Formula & Symmetry & System & Theory & Remark & Result & observed \\
\hline
YNi4In & F-43m & - & r2SCAN+rVV10 & - & N(E) within ~0.2 eV of E$_F$ 0.672 states/eV per atom & - \\
BAl$_3$P$_3$As & Pmm2, No. 25 & - & DFT-LDA & - & conduction-band effective mass 0.39 mₑ & - \\
cadmium(II) telluride (CdTe) & - & under biaxial strain of -1% in the (111) plane & r2SCAN meta-GGA & - & strain energy 1.858 meV/atom; half-trace of the in-plane stress tensor (compression negative) -0.735 GPa & - \\
In$_2$AuSrGe & I4mm, No. 107 & [110] axis strained by +1%, remaining dimensions unchanged & rVV10 & - & N(E) within ~0.2 eV of E$_F$ 0.295 states/eV per atom; strain energy 0.527 meV/atom; uniaxial stress (+ tensile, − compressive) 0.739 GPa & - \\
GaCo$_2$Y$_3$ & P4/mmm, No. 123 & - & SevenNet-l3i5 (machine-learned potential) & - & C$_{11}$ 130.0 GPa; C$_{12}$ 59.89 GPa; C$_{13}$ 66.38 GPa; C$_{33}$ 105.5 GPa; C$_{44}$ -2.78 GPa & - \\
ordered Cd$_{0.8}$Zn$_{0.2}$Te & Imm2, No. 44 & - & r2SCAN meta-GGA & - & formation energy from the elements -0.56 eV atom⁻¹ & - \\
caesium hexachloroantimonate (CsSbCl$_6$) & R$\bar{3}$, No. 148 & - & DFT (PBEsol) & - & B$_0$ 8 GPa & - \\
FeCo$_2$ & C2/c, No. 15 & [010] axis strained uniaxially by -1.2% & DFT (PBEsol) & - & largest Co–ligand distance in the first coordination shell 2.497 Å; average lateral strain 0.466 % & - \\
Ba2Ir2CoRhB4 & C222 & - & r2SCAN+rVV10 & - & N(E) within ~0.2 eV of E$_F$ 0.245 states/eV per atom & - \\
CuKSe & Cmcm, No. 63 & - & HSE06 hybrid DFT & - & formation energy from the elements -0.80 eV atom⁻¹ & - \\
MoZr3Nb2N6 & P-6m2 & - & PET-MAD-S 1.6 (machine-learned potential) & - & B$_0$ 247 GPa & - \\
ZnIr$_3$Sc$_2$ & P$\bar{3}$m1, No. 164 & - & DFT (PBEsol) & without LO-TO splitting & maximum zone-center phonon frequency (no LO-TO splitting) 292 1/cm & - \\
Sn2GeSi7 & Imm2 & - & PET-OMAD-S (machine-learned potential) & - & arithmetic mean of the Voigt and Reuss shear moduli 35.66 GPa; Hill-averaged Young's modulus 91.90 GPa; ν$_{VRH}$ 0.288; empirical Vickers hardness estimate 5.385 GPa; polycrystalline longitudinal elastic wave velocity v$_l$ 5.701 km/s; shear sound speed (polycrystalline) 3.108 km/s & - \\
PdNi2AgCu2 & Cmmm & - & rMS-RPBEl & - & volume 15.1 Å³/atom & - \\
dimagnesium silicate (Mg$_2$SiO$_4$) & P$\bar{3}$m1, No. 164 & under biaxial strain of +0.5% in the (0001) plane & HSE06 hybrid DFT & - & computed band gap 6.63 eV & unstrained Mg2SiO4 (forsterite, Pnma): band gap = 8.4 eV (single crystal) \\
Ag$_3$Cu$_2$Mg$_3$ & P$\bar{6}$2m, No. 189 & - & OFR2 & - & N(E) within ~0.2 eV of E$_F$ 0.328 states/eV per atom & - \\
Co$_2$KP$_2$ & I4/mmm, No. 139 & - & r2SCAN+rVV10 & - & N(E) within ~0.2 eV of E$_F$ 0.380 states/eV per atom & - \\
VSnAsO$_6$ & P312, No. 149 & - & r2SCAN meta-GGA & not the ground state & volume 10.4 Å³/atom & - \\
PtNi2Si & I4/mcm & - & optB86b-vdW & - & volume 12.1 Å³/atom & - \\
NbMo$_3$N$_4$ & I4/mmm, No. 139 & - & HISS & - & N(E) within ~0.2 eV of E$_F$ 0.425 states/eV per atom & - \\
Tl$_2$Na$_3$Br$_5$ & C2/m, No. 12 & - & HSEsol & - & computed band gap 4.14 eV & - \\
Ga$_2$ZnAgLa & I$\bar{4}$m2, No. 119 & - & MACE-MPA-0 (machine-learned potential) & - & C$_{44}$ 39.14 GPa; ν$_{VRH}$ 0.301; polycrystalline longitudinal elastic wave velocity v$_l$ 3.966 km/s; shear sound speed (polycrystalline) 2.117 km/s; θ$_D$ from elastic constants 255.7 K & - \\
Ta$_2$AgLiSe$_6$ & R3, No. 146 & - & r2SCAN meta-GGA & - & conduction-band effective mass 0.51 mₑ & - \\
ordered In$_{0.8}$Al$_{0.2}$N & I$\bar{4}$m2, No. 119 & - & PET-MAD-S 1.6 (machine-learned potential) & - & volume 14.4 Å³/atom & - \\
NiPtCaSi$_2$ & I$\bar{4}$m2, No. 119 & - & HSE06 hybrid DFT & - & formation energy from the elements -0.81 eV atom⁻¹ & - \\
Al$_3$CuNiCo & P3m1, No. 156 & under biaxial strain of +1.6% in the (11$\bar{2}$0) plane & r2SCAN meta-GGA & - & room-temperature resistivity 9.0 μΩ·cm & - \\
GaIn$_2$As$_3$ & Imm2, No. 44 & - & DFT (PBEsol) & - & computed band gap 0.00 eV & - \\
InLaF$_6$ & R$\bar{3}$, No. 148 & - & DFT (PBEsol) & - & formation energy from the elements -3.28 eV atom⁻¹ & - \\
CrIr3 & Pm-3m & +1.5% biaxial strain in the (110) plane, other dimensions held & DFT (PBEsol) & - & frequency of the lowest Γ-point optical mode (negative values denote imaginary frequencies) 113.7 1/cm & - \\
LaFBr$_2$ & P6$_3$/mmc, No. 194 & - & rVV10 & - & volume 27.0 Å³/atom & - \\
Zn$_3$Si & Pmmm, No. 47 & cell parameters taken from Cu$_3$Si & DFT (PBEsol) & - & computed band gap 0.00 eV & - \\
dimanganese arsenide (Mn$_2$As) & P4/nmm, No. 129 & [100] axis strained uniaxially by +2% & DFT (PBEsol) & - & frequency of the lowest Γ-point optical mode (negative values denote imaginary frequencies) 59.59 1/cm & - \\